DFT results

WNbCN (Pm), biaxially strained by -1.5% in the (001) plane by r2SCAN → average DOS within approximately ±0.2 eV of the Fermi level 0.276 states/eV per atom, energy relative to the unstrained structure 6.299 meV per atom, average in-plane stress (tensile positive) -5.248 GPa
KRb5Cu2Br4 (C2/m) by HSE06 → density 2.939 g cm⁻³, mean nearest-neighbor separation 3.453 angstrom, lattice constant a 8.569 angstrom, lattice constant b 14.94 angstrom, lattice parameter c 8.567 angstrom, conventional unit cell angle β 109.8 °
Cs2TlPO4 (Imm2) by HSE06 → computed direct gap Eg,dir 4.909 eV, 50th-percentile optical transition energy 11.91 eV
CaPtPd2 (P4/mmm) by HSE06 → E_f -0.6 eV atom⁻¹
AlPdF6 (C2/m) by PBEsol (remark: doubtful: it includes the strain energy of another functional's geometry) → E_f -2.2 eV atom⁻¹
YSc3N2 (P63/mmc), (0001) biaxial strain, ε∥ = +2.4%, ε⊥ = 0 by SCAN+rVV10 → average DOS within approximately ±0.4 eV of the Fermi level 0.775 states/eV per atom
Al4BN4Sb (R3m) by MACE-MPA-0 (machine-learned potential) → incompressibility 114 GPa
CdSr2GeN (P21/m) by HSE06 (remark: without LO-TO splitting) → highest phonon wavenumber at q = 0 (without LO–TO splitting) 481 cm⁻¹
MnN (I4/mmm), biaxially strained by +1% in the (100) plane by PBEsol → magnetization M 0.0 Bohr magnetons per atom
cubic FeBaO3, uniaxially strained by -1.2% along [111] by optPBE-vdW → average DOS within approximately ±0.2 eV of the Fermi level 0.249 states/eV per atom, spin polarization near the Fermi level -22.84 %, largest atomic spin magnetic moment 2.838 μ_B, energy relative to the unstrained structure 1.592 meV per atom, σ (uniaxial, tension positive) -3.274 GPa
CoAu5 (P4/mmm), +1.5% biaxial strain in the (001) plane, other dimensions held by PBEsol+DMFT → computed Eg 0.0 eV
VMoCo8 (P4/m) by r2SCAN+rVV10 (remark: doubtful) → E_f 0.0 eV atom⁻¹